Simulation summary

Q: What does SevenNet-l3i5 (machine-learned potential) give for PtSrTeO6 (P312, #149)?
A: The lowest zone-center optical phonon frequency (negative if imaginary) is 112.8 cm^-1.

Task: estimate the DFT (PBEsol) result for Nb3CrAl2B2 (P3m1).
Answer: lowest zone-center optical phonon frequency (negative if imaginary) 89.44 cm^-1

Task: estimate the DFT (PBEsol) result for MoTaC2 (P-6m2, #187).
Answer: lowest zone-center optical phonon frequency (negative if imaginary) 160.4 cm^-1

Task: estimate the SevenNet-l3i5 (machine-learned potential) result for Fe6GaSn (P-6m2).
Answer: lowest zone-center optical phonon frequency (negative if imaginary) 76.57 cm^-1